Simulation summary

## an O vacancy with 2 N in place of 2 O beside it near the interface of amorphous SiO2 on amorphous InGaZnO4, 0.7 Å into the amorphous InGaZnO4 from interface 2
r2SCAN results
remark: one site in one model; one charge is only metastable; its depth differs with its charge; the same calculation in HSE06 missed its lab check
(+1/0) charge transition level above the a-InGaZnO4 VBM: 1.88 eV
(0/-1) charge transition level above the a-InGaZnO4 VBM: 2.84 eV
(0/-2) charge transition level above the a-InGaZnO4 VBM: 2.31 eV
(-1/-2) charge transition level above the a-InGaZnO4 VBM: 1.77 eV